Task: estimate the CCSD(T)-corrected RPA+rSE//r2SCAN+rVV10 result for MoO2Cl2 at the mono-H-terminated Si(111) surface, one H per topmost Si (coverage 0.87 per nm², intact) (remark: not checked against measurements; at best metastable, as a reacted form is lower in r2SCAN+rVV10).
Answer: adsorption energy (negative if bound) -0.34 eV

Q: What does ωB97M-V//r2SCAN+rVV10 give for 3-hexyne adsorbed on amorphous Al2O3 with 7.2 OH per nm² (coverage 0.45 per nm², intact) (remark: not checked against measurements; one small patch, and a learned potential made the glass; the surface is metastable, as it has a lower form; a bond of the surface opens)?
A: The adsorption energy (negative if bound) is -0.91 eV.

Q: What does r2SCAN+rVV10 give for HfCl4 adsorbed on bare Ni(100) (coverage 1.04 per nm², intact) (remark: this method missed its lab check)?
A: The adsorption energy (negative if bound) is -3.03 eV.

Task: estimate the rev-vdW-DF2 result for HBr adsorbed on the clean Al(111) surface (coverage 0.91 per nm², intact) (remark: the same calculation in r2SCAN+rVV10 missed its lab check; at best metastable, as a reacted form is lower in r2SCAN+rVV10).
Answer: adsorption energy (negative if bound) -0.24 eV

Task: estimate the r2SCAN+rVV10//rev-vdW-DF2 result for atomic Cl adsorbed on Ni/Si-terminated NiSi(111) precovered with 6.9 Cl per nm² (1.16 nm² cell) (remark: the same calculation in rev-vdW-DF2 missed its lab check on clean surfaces; the layer rearranges into a higher form than its reference, and a lower one may exist).
Answer: adsorption energy (negative if bound) -3.09 eV and change in adsorption energy from the clean surface (positive if weaker) 0.89 eV

Q: What does optB88-vdW//rev-vdW-DF2 give for I(ads) on tetragonal MoSi2(112) with Si termination and 14.5 O(ads) per nm² already present (1.24 nm² cell) (remark: the same calculation in rev-vdW-DF2 missed its lab check on clean surfaces; the surface itself rearranges; the layer has a lower arrangement that the search missed; may include a further rebuilding of the surface)?
A: The adsorption energy (negative if bound) is -2.89 eV and the change in adsorption energy from the clean surface (positive if weaker) is -0.16 eV.

Task: estimate the RPBE-D3//r2SCAN+rVV10 result for HNMe2 adsorbed on fluorinated rutile SnO2(110), with 4.7 terminal F and 4.7 bridging F per nm² (coverage 0.78 per nm², intact) (remark: not checked against measurements; the gap nearly closes, so it's sensitive to the cell and method; depends on the slab's thickness).
Answer: adsorption energy (negative if bound) -1.18 eV

Task: estimate the rev-vdW-DF2 result for CH3CH2CH3 adsorbed on Al3Sc(111) exposing both Al and Sc atoms (remark: this method missed its lab check).
Answer: adsorption energy (negative if bound) -0.39 eV and formation energy (against CH4(g) and H2(g)) 0.94 eV

Task: estimate the vdW-DF2 result for TMA on the clean TiN(100) surface (coverage 0.86 per nm², intact) (remark: the same calculation in r2SCAN+rVV10 missed its lab check; counts from the monomer, though the vapour can be largely dimers).
Answer: adsorption energy (negative if bound) -1.31 eV

Q: What does RPA+rSE@PBEsol//r2SCAN+rVV10 give for HF* on hexagonal La2O3(0001) hydroxylated to 10.0 OH per nm² (coverage 0.83 per nm², intact) (remark: not checked against measurements; one of several forms of this termination; the surface is metastable, as it has a lower form; at best metastable, as a reacted form is lower in r2SCAN+rVV10)?
A: The adsorption energy (negative if bound) is -0.98 eV.

Task: estimate the RPA+rSE@PBEsol//r2SCAN+rVV10 result for AlMe3 adsorbed on bare α-quartz SiO2(0001), closed by siloxane bridges (coverage 0.70 per nm², intact) (remark: not checked against measurements; counts from the monomer, though the vapour can be largely dimers).
Answer: adsorption energy (negative if bound) -0.51 eV

Q: What does r2SCAN+rVV10 give for the clean Co(0001) surface with adsorbed CH3CO2H (coverage 1.19 per nm², intact) (remark: this method missed its lab check)?
A: The adsorption energy (negative if bound) is -0.88 eV.

Q: What does HSE06-D3//r2SCAN+rVV10 give for Mo(NtBu)2(NMe2)2 adsorbed on Si0.5Ge0.5(100)-(2×1), with one H on each dimer atom (coverage 0.41 per nm², intact) (remark: not checked against measurements; one random arrangement of the alloy)?
A: The adsorption energy (negative if bound) is -0.90 eV.

Task: estimate the r2SCAN+rVV10 result for Si(OEt)4 adsorbed on a free monolayer of MoS2 (coverage 0.72 per nm², intact) (remark: not checked against measurements).
Answer: adsorption energy (negative if bound) -0.72 eV

Q: What does r2SCAN+rVV10 give for AlCl3 adsorbed on bare amorphous HfO2 (coverage 0.84 per nm², intact) (remark: not checked against measurements; one small patch, and a learned potential made the glass; counts from the monomer, though the vapour can be largely dimers)?
A: The adsorption energy (negative if bound) is -3.71 eV.

Q: What does rev-vdW-DF2 give for CH4 on CH3/Mo(110) at a precoverage of 7.1 CH3/nm² (1.12 nm² cell) (remark: this method missed its lab check on clean surfaces)?
A: The adsorption energy (negative if bound) is -0.10 eV and the change in adsorption energy from the clean surface (positive if weaker) is 0.02 eV.

Task: estimate the r2SCAN+rVV10//rev-vdW-DF2 result for OCHNCO(ads) on Cu(111) (remark: the same calculation in rev-vdW-DF2 missed its lab check).
Answer: adsorption energy (negative if bound) -1.29 eV and formation energy (against H2O(g), CH4(g), NH3(g) and H2(g)) 4.55 eV

Q: What does rev-vdW-DF2 give for O2 adsorbed on the clean Rh(111) surface (coverage 1.01 per nm², intact) (remark: the same calculation in r2SCAN+rVV10 missed its lab check)?
A: The adsorption energy (negative if bound) is -1.70 eV.

Q: What does rev-vdW-DF2//r2SCAN+rVV10 give for SiH2(NEt2)2 adsorbed on bare monoclinic ZrO2(-111) (coverage 0.75 per nm², intact) (remark: not checked against measurements)?
A: The adsorption energy (negative if bound) is -1.59 eV.

Q: What does RPA@PBEsol//r2SCAN+rVV10 give for HF on Ge(100)-(2×1) with each dimer atom capped by a single H (coverage 0.78 per nm², intact) (remark: not checked against measurements)?
A: The adsorption energy (negative if bound) is -0.12 eV.

Task: estimate the RPBE//rev-vdW-DF2 result for NO on MeCp-covered Ir(111) (MeCp coverage 1.9 nm⁻²) (1.61 nm² cell) (remark: the same calculation in rev-vdW-DF2 missed its lab check on clean surfaces).
Answer: adsorption energy (negative if bound) -1.52 eV

Q: What does r2SCAN+rVV10//rev-vdW-DF2 give for H2* on RuAl(100) (Al-terminated) with 14.9 F per nm² pre-adsorbed (1.07 nm² cell) (remark: the same calculation in rev-vdW-DF2 missed its lab check on clean surfaces; the surface itself rearranges)?
A: The adsorption energy (negative if bound) is -0.06 eV and the change in adsorption energy from the clean surface (positive if weaker) is -0.01 eV.

Q: What does RPBE-D3//r2SCAN+rVV10 give for atomic F adsorbed on GaN(0001), with three Cl for every four top Ga atoms (coverage 0.95 per nm²) (remark: not checked against measurements; the slab has an unscreened polarization field; at best metastable, as a reacted form is lower in r2SCAN+rVV10)?
A: The adsorption energy (negative if bound) is -2.39 eV and the adsorption energy (against half a free F2 molecule) is -1.41 eV.

Q: What does r2SCAN+rVV10 give for SiMe3Cl adsorbed on Ru(0001), with a quarter layer of O in hcp hollows (2×2) (coverage 0.99 per nm², intact) (remark: not checked against measurements; at best metastable, as a reacted form is lower in r2SCAN+rVV10)?
A: The adsorption energy (negative if bound) is -1.00 eV.